{"compound": "In4NPAs2", "space_group": "R3m, rhombohedral", "method": "DFT-LDA", "remark": "doubtful: it includes the strain energy of another functional's geometry", "formation enthalpy [eV per atom]": -0.09}
{"compound": "Ge2S3Se", "space_group": "P3m1", "method": "rev-vdW-DF2", "formation enthalpy [eV per atom]": -0.25}
{"compound": "MgTeO4", "space_group": "Cmcm, orthorhombic", "method": "DFT-LDA", "remark": "doubtful: it includes the strain energy of another functional's geometry", "formation enthalpy [eV per atom]": -1.78}
{"compound": "Mn2IrLi3O6", "space_group": "C2/m, monoclinic", "method": "PBE+U", "formation enthalpy [eV per atom]": -1.90}
{"compound": "LuInO3", "space_group": "C2/m", "method": "r²SCAN+rVV10", "remark": "doubtful: it includes the strain energy of another functional's geometry", "formation enthalpy [eV per atom]": -2.93}
{"compound": "Co2CaK2F8", "space_group": "R-3m, rhombohedral", "method": "PBE+U", "formation enthalpy [eV per atom]": -2.90}
{"compound": "InSbSe3", "system": "sheet", "method": "GGA-PBEsol", "formation enthalpy [eV per atom]": -0.35}
{"compound": "Al3Ga3InP7", "space_group": "Cm, monoclinic", "method": "rSCAN", "remark": "doubtful: it includes the strain energy of another functional's geometry", "formation enthalpy [eV per atom]": -0.59}